First-principles data

1. InGaZnO4 (amorphous, quench rate = 3 K/ps), O atom (bonded to 1 In, 1 Ga and 2 Zn; 3.64 Å from the defect) at interstitial H (charge +1; as a hydroxyl; nearest metals Ga at 2.3 Å, In at 2.5 Å, In at 2.8 Å, In at 3.1 Å and Zn at 3.2 Å): HSE06 on r²SCAN geometries (remark: such values missed their lab check; a learned potential made the glass; the sign means little, as η is near 1) quadrupole coupling C_Q of ¹⁷O -3.08 MHz